DFT results

HSE run on zinc-blende GaAs (F-43m, cubic), point defect Mn(Ga), charge state 0, S = 2, approximately C_3v symmetry finished: net spin on all the As atoms = -0.68 electrons, net spin on all the Ga atoms = 0.07 electrons, net spin on all the Mn atoms = 4.61 electrons
DD-PBE0 on HSE06 geometries run on rutile GeO2, As(Ge)–Si(Ge) pair, q = 0, S = 1/2, approximately C_2v symmetry (remark: this charge is never the stable one) finished: net spin on all the As atoms = 0.28 electrons, net spin on all the Ge atoms = 0.06 electrons, net spin on all the O atoms = 0.65 electrons, net spin on all the Si atoms = 0.01 electrons